Computed values

## tetragonal LaRuSiN (space group P4/nmm)
r²SCAN results
d_NN(Si–N): 1.77 Å
d_NN(Ru–Si): 2.35 Å
d_NN(La–N): 2.41 Å

## monoclinic RbK3Cu2As2 (space group Pm)
r2SCAN+rVV10 results
d_NN(Cu–As): 2.32 Å
d_NN(K–As): 3.37 Å
smallest potassium–potassium separation d_min: 3.39 Å
d_NN(Rb–K): 3.41 Å

## trigonal YMg2MnH8 (space group P-3m1)
r²SCAN results
d_NN(Mn–H): 1.61 Å
d_NN(Mg–H): 1.96 Å
d_NN(Y–H): 2.33 Å

## Na2LiRhH6 (space group P-3m1)
r²SCAN results
d_NN(Rh–H): 1.66 Å
d_NN(Li–H): 2.00 Å
d_NN(Na–H): 2.38 Å

## tetragonal SrY3V4O16 (space group P-4m2)
r²SCAN results
d_NN(V–O): 1.69 Å
d_NN(Y–O): 2.32 Å
d_NN(Sr–O): 2.41 Å

## rhombohedral Rb4Ce3SmS8 (space group R-3m)
r2SCAN+rVV10 results
d_NN(Sm–S): 2.84 Å
d_NN(Ce–S): 2.87 Å
d_NN(Rb–S): 3.33 Å

## hexagonal Hf6FeSe2 (space group P-62m)
r²SCAN results
d_NN(Hf–Fe): 2.53 Å
d_NN(Hf–Se): 2.85 Å

## orthorhombic Mg3Pd (space group Pmmn)
r²SCAN results
smallest magnesium–magnesium separation d_min: 2.85 Å
d_NN(Mg–Pd): 2.86 Å

## rhombohedral Rb3AsF6 (space group R3)
r²SCAN results
d_NN(As–F): 1.88 Å
d_NN(Rb–F): 2.68 Å

## tetragonal VPt2Zn (space group I4/mmm)
r²SCAN results
d_NN(Pt–Zn): 2.71 Å
d_NN(V–Pt): 2.71 Å

## triclinic KCuSbCl6 (space group P1)
r2SCAN+rVV10 results
d_NN(Cu–Cl): 2.25 Å
d_NN(Sb–Cl): 2.46 Å
d_NN(K–Cl): 3.08 Å

## orthorhombic FrBi2Cl7 (space group Cmmm)
r2SCAN+rVV10 results
d_NN(Bi–Cl): 2.71 Å
d_NN(Fr–Cl): 3.69 Å